Within DFT-PBEsol, titanium atoms randomly occupying silicon lattice sites in orthorhombic TiSi (titanium monosilicide) (Pnma) (12% of Si sites or 6.2 defects per 100 total sites, initial magnetic moments parallel) (remark: relaxed without spin) is found to have a d_min(Si–Si) of 2.34 Å, a smallest separation between any silicon atom and its nearest titanium neighbour of 2.40 Å and a d_min(Ti–Ti) of 2.43 Å.